Simulation summary

At the hybrid DFT (HSE06) level, K2TaNbO6 in Fm-3m, cubic shows an elastic Debye temperature of 674.8 K.
At the hybrid DFT (HSE06) level, the (100) surface of CaCu2Al2 in P4/nmm (4.1 Å film) (remark: doubtful) shows a density of states within about 0.2 eV of the Fermi level of 0.368 states/eV per atom.
According to DFT (PBEsol), lead substituting for thallium in Cs2TlVSe4 in I-42m, tetragonal (1 of 4 replaced) has a net spin moment of the cell of 1 μB and a largest spin moment on one atom of 0.508 μB.
According to TM, a (111)-oriented surface of PdIn2 in Fm-3m, cubic (film thickness 14.7 Å) (remark: doubtful: it includes the strain energy of another functional's geometry) has a surface energy of 0.99 J/m².
At the DFT (r2SCAN) level, Zr3RhNi2Ga3 in P-62m, hexagonal shows a volume of 16.1 Å³ per atom.
According to PET-MAD-S 1.6 (machine-learned potential), a (100)-oriented surface of ordered Ba0.5Ca0.5Te2 in P4/nbm, tetragonal (film thickness 3.4 Å) has a surface energy of 0.48 J/m².
According to HSEsol, Sc2InGaO6 in R3, rhombohedral has a calculated widest gap near the Fermi level of 4.787 eV and a calculated gap between filled and empty levels of 4.787 eV.
According to DFT (r2SCAN), a neutral lithium interstitial in Mg4SnSiO8 in P3m1, trigonal (42-atom supercell) has a largest shift of a host atom of 0.211 Å.